Simulation summary

## Li2ZnCdIn2Se6 (P1)
PBEsol results
bulk modulus: 39 GPa

## Ti2ZnPb (P4/mmm)
PBEsol results
bulk modulus: 111 GPa

## MgBeSi2As4 (I-4)
PBEsol results
bulk modulus: 71 GPa

## NaZnCdGaO4 (I-4)
MACE-MPA-0 (machine-learned potential) results
bulk modulus: 94 GPa

## Sc2GeS (R-3m)
PET-MAD-S 1.6 (machine-learned potential) results
bulk modulus: 80 GPa

## RbPCl3F (P1)
r²SCAN results
bulk modulus: 9 GPa

## La2Al2S (R-3m)
PBEsol results
bulk modulus: 72 GPa

## Ca2MgTe3 (P-3m1)
SevenNet-0 (machine-learned potential) results
bulk modulus: 42 GPa

## RaSrSe2 (R-3m)
PBEsol results
bulk modulus: 41 GPa

## YNb2Ru3 (P4/mmm)
PET-OMat-S (machine-learned potential) results
bulk modulus: 148 GPa

## TiTa2Pt (Ama2)
PET-OMAD-S (machine-learned potential) results
bulk modulus: 200 GPa

## La2Ni2Ga (Immm)
r²SCAN results
bulk modulus: 79 GPa

## TaZn5 (P-62m)
PBEsol results
bulk modulus: 122 GPa

## Ta3AsP2 (P-6m2)
PBEsol results
bulk modulus: 206 GPa

## Ca2BiCl (R-3m)
PET-MAD-S 1.6 (machine-learned potential) results
bulk modulus: 28 GPa

## PdAuAgIn (I-4m2)
PBEsol results
bulk modulus: 142 GPa